DFT results

r2SCAN meta-GGA gives orthorhombic Ac1 Al8 Sr3 (Pmma) a density of 3.84 g/cm³, a cohesive energy of 3.45 eV/atom and a states at Fermi level of 0.303 per eV per atom.
In experiments on Cu2CdSiS4 (Pmn21), the density is 4.258 g/cm³ (wurtz-stannite, 300 K, X-ray). r2SCAN meta-GGA gives wurtz-stannite Cu$_2$CdSiS$_4$ a density of 4.30 g/cm³, an energy above competing phases of -17 meV/atom and a cohesive energy of 3.81 eV/atom.